compound	functional	remark	lg(k_fwd/s⁻¹) at 200 °C	lg(k_fwd/s⁻¹) at 300 °C	lg(k_fwd/s⁻¹) at 400 °C	log10 of the reverse reaction rate per site in s⁻¹ at unit coverages and 300 °C
reaction CH2NH2* → CH2* + NH2* on Mo/Si-terminated tetragonal MoSi2(110)	harmonic transition-state theory on r2SCAN+rVV10//rev-vdW-DF2	the same calculation in rev-vdW-DF2 missed its lab check on barriers	1.2	3.4	4.9	-5.0
ligand loss from Ta(N(CH₃)₂)3* to give Ta(N(CH₃)₂)2* and N(CH₃)₂* on silicon-terminated TaSi₂(101̄2)	harmonic transition-state theory on r2SCAN+rVV10//rev-vdW-DF2	the same calculation in rev-vdW-DF2 missed its lab check on barriers; the barrier may be too low, as DFT didn't follow the whole path	7.5	8.5	9.2	4.8